We ran HSE06 hybrid DFT on an Os$_{\mathrm{Ga}}$ center in hexagonal GaN (charge +2, spin 1/2, about Cs symmetry, nucleus: N with 1 Os at 1.96 Å and 3 Ga at 2.01 to 2.03 Å, 1.96 Å from the atom with the most spin) and found that its isotropic part of the nitrogen-14 hyperfine tensor is 0.19 MHz, its ¹⁴N anisotropic hyperfine constant b (A∥ = a + 2b) is 3.64 MHz, its ¹⁴N nuclear quadrupole coupling constant is 1.69 MHz, its quadrupolar asymmetry parameter η$_Q$ is 0.76, its atomic spin population (Voronoi partitioning) is 0.055 electrons and its s-orbital spin population in the atom's PAW sphere is 0.001 electrons.
We ran PBEsol on HSE06 geometries on Zn substituting for B in cubic boron nitride (space group F4̄3m) (charge +1, spin 1, about C3v symmetry, nucleus: N with 4 B at 1.56 to 1.57 Å, 2.39 Å from the atom with the most spin, mean of 6 alike) and found that its isotropic part of the nitrogen-14 hyperfine tensor is 1.25 MHz, its ¹⁴N anisotropic hyperfine constant b (A∥ = a + 2b) is 1.24 MHz, its ¹⁴N nuclear quadrupole coupling constant is 0.19 MHz and its atomic spin population (Voronoi partitioning) is 0.044 electrons.
When the O$_{\mathrm{N}}$–Ge$_{\mathrm{Al}}$ center in wurtzite AlN (space group P6$_3$mc) (charge -1, spin 1/2, about C1 symmetry, nucleus: N with 4 Al at 1.88 to 1.90 Å, 3.47 Å from the atom with the most spin) is calculated with HSE06 hybrid DFT (remark: this charge is never the stable one), the isotropic part of the nitrogen-14 hyperfine tensor is 17.7 MHz, the ¹⁴N anisotropic hyperfine constant b (A∥ = a + 2b) is 1.46 MHz, the ¹⁴N nuclear quadrupole coupling constant is 0.16 MHz, the quadrupolar asymmetry parameter η$_Q$ is 0.20, the atomic spin population (Voronoi partitioning) is 0.038 electrons and the s-orbital spin population in the atom's PAW sphere is 0.006 electrons.